formula; case; method; remark; segregation energy from the film's middle (negative if favorable) [eV per Sc]
a free-standing (001) film of 6 cation layers cut from monoclinic (P21/c) ZrO2; 2×1 cell, bare, doped with 2 Sc for Zr and 1 O vacancy per 54 Å² cell, dopants in the outermost cation layer; LDA on r²SCAN+rVV10 geometries; "the same calculation in r2SCAN+rVV10 missed its lab check; the doped film is only metastable with the dopants in the middle; includes a rearrangement of a face with the dopants in the middle"; -0.758
unsupported 6-cation-layer slab model of the rutile (P42/mnm) GeO2 (110) surface; bare 2×1 supercell of 36 Å² with 2 Sc substituting for Ge and 1 O vacancy, dopants in cation layer 2 from the surface; one-shot HSE06 on r²SCAN+rVV10 orbitals and geometries; the same calculation in r2SCAN+rVV10 missed its lab check; -0.277